Na2MnSnO4 (space group P2/m), Al substituting for Mn, 1 in 4; DFT (PBEsol); substitution energy: -2.85 eV
La2Ir2Cu (space group C2/m, no. 12), Ba on the La site, 1 in 12; r²SCAN+SOC (remark: doubtful: it includes the strain energy of another functional's geometry); substitution energy: 1.40 eV
HfZr3S7Se (space group P3m1, no. 156), Nb on the Zr site (site 1 of 3), 1 in 9; rev-vdW-DF2; substitution energy: 2.10 eV
La4GaSn3 (space group Pmm2, no. 25), Pb on the Sn site (site 2 of 3), 1 in 12; vdW-DF-cx (remark: doubtful: it includes the strain energy of another functional's geometry); substitution energy: 0.54 eV
Co9AgCu2 (space group C2/m, no. 12), Pt on the Cu site, 1 in 8; r2SCAN meta-GGA; substitution energy: -0.64 eV
Mo3SnS7Te (space group P3m1, no. 156), Sc on the Mo site (site 1 of 3), 1 in 9; r²SCAN+rVV10; substitution energy: -1.15 eV
SnGe3SeTe3 (space group Cm, no. 8), Bi on the Ge site (site 3 of 3), 1 in 18; HSE06 hybrid DFT (remark: doubtful); substitution energy: 0.37 eV
Sn4S5SeTe2 (space group Pm, no. 6), As on the S site (site 5 of 5), 1 in 10; vdW-DF2 (remark: doubtful: it includes the strain energy of another functional's geometry); substitution energy: 1.02 eV
Mg8Ag2In (space group Imm2, no. 44), Ga on the In site, 1 in 4; r2SCAN meta-GGA; substitution energy: -0.13 eV
gamma-Nb5Si3, Bi on the Si site, 1 in 12; r²SCAN-L (remark: doubtful: it includes the strain energy of another functional's geometry); substitution energy: 2.89 eV
Ca3Pt7Zn2 (space group C2/m), Cd substituting for Zn, 1 in 6; DFT (PBEsol); substitution energy: 0.79 eV
Y7RuI12 (space group R-3, no. 148), Br on the I site (site 1 of 2), 1 in 24; optB88-vdW (remark: doubtful: it includes the strain energy of another functional's geometry); substitution energy: -0.44 eV
Sc5ZrRh6 (space group C2/m, no. 12), Ag on the Rh site (next to 6 Sc and 2 Zr), 1 in 18; HSE06 hybrid DFT; substitution energy: 2.42 eV
BaPdAlSi2 (space group I-4m2), Rb substituting for Ba, 1 in 5; MACE-MPA-0 (machine-learned potential); substitution energy: 1.92 eV
Ca2Ni4AlSi3 (space group C222, no. 21), Pb on the Si site (4-fold site), 1 in 9; OFR2 (remark: doubtful: it includes the strain energy of another functional's geometry); substitution energy: 1.42 eV
In7GaAs7Sb (space group Cm, no. 8), Zn on the In site (site 1 of 5), 1 in 14; MACE-MPA-0 (machine-learned potential); substitution energy: -0.13 eV